Computed values

1. tetragonal InN4Sc2Y in P-42m, tetragonal: LDA (remark: doubtful: it includes the strain energy of another functional's geometry) alloy formation enthalpy from the P-43m parent compounds YSc3N4 and YIn3N4 0.780 meV per atom